Simulation summary

formula  case  functional  remark  (0/-1) charge transition level above the Si VBM [eV]
interstitial H near the interface of SiO2 on Si(001) (model 2)  5.3 Å into the amorphous SiO2 from interface 1, bonded to 1 O at charge +1, bonded to 1 Si at charge -1  TASK  one site in one model; a metastable level in HSE06; its depth differs with its charge; the same calculation in HSE06 missed its lab check  0.23